First-principles data

BaPbSO6 in P312 by WC (remark: without LO-TO splitting) -> highest optical phonon frequency at Γ 674 cm^-1
cubic Ta3Ni in Pm-3n, No. 223 by r²SCAN -> mass per unit volume 15.38 g/cm³, mean nearest-neighbor separation 2.607 angstrom, lattice constant a 5.065 angstrom, average Ni-site bond length (12 nearest neighbors) 2.831 angstrom